| Compound | Case | Functional | Remark | Hf 4f7/2 core-level binding energy (CLBE, from the surface's pre-adsorption vacuum level, aligned to one measured peak) [eV] |
|---|---|---|---|---|
| hydroxylated (1̄11) surface of monoclinic HfO₂ with 2.3 terminal and 2.3 bridging OH groups per nm² | surface Hf atom (bonded to 6 O, and to Cl of the adsorbate; 1.6 Å below the adsorbate-free surface's top heavy atom; one of 2 alike) beside intact adsorbed AlCl3, surface coverage 0.76 nm⁻² | PBEsol ΔSCF on r²SCAN+rVV10 geometries | its lab check passed, but had no case like this; its calibration, in a metal, may not carry over; less sure for a transition metal in a compound | 21.17 |